DFT results

Calculations on MgNi<sub>2</sub>Sn (space group P6<sub>3</sub>/mmc) with r2SCAN yield a reflectance (450 nm) of 41 %, a reflectance (550 nm) of 36 %, a reflectance (633 nm) of 35 % and a reflectance (650 nm) of 35 %.

Calculations on Ti<sub>3</sub>Rh (space group Pm-3n) with r2SCAN yield a reflectance (450 nm) of 49 %, a reflectance (550 nm) of 64 %, a reflectance (633 nm) of 69 % and a reflectance (650 nm) of 69 %.